| formula | case | functional | remark | result |
|---|---|---|---|---|
| bare RuAl(110) | surface Ru atom (bonded to 6 Al and 4 Ru, and to Ta and Cl of the adsorbate; 0.1 Å above the adsorbate-free surface's top heavy atom; one of 2 alike) beside reacted TaCl5 (split into Cl4Ta (on Al and Ru) and Cl (on Al and Ru)), coverage 1.00 per nm² | r²SCAN on r²SCAN+rVV10 geometries | other products may be lower | net Bader charge of the ruthenium atom in the ground state -1.63 e; Bader charge on Ru in the core-hole state, including the charge of the hole -1.49 e; difference between the highest and lowest initial-state Ru 3d5/2 shifts of like atoms 0.06 eV |
| O(2×2)/Ru(0001) surface with hcp-site O at 1/4 ML coverage | surface Ru atom (bonded to 9 Ru, and to N of the adsorbate; 1.2 Å below the adsorbate-free surface's top heavy atom) beside reacted NF3 (split into FN (on Ru) and 2 × F (on Ru)), adsorbate coverage of 0.99 per nm² | r²SCAN on r²SCAN+rVV10 geometries | other products may be lower | net Bader charge of the ruthenium atom in the ground state 0.22 e; Bader charge on Ru in the core-hole state, including the charge of the hole -0.10 e |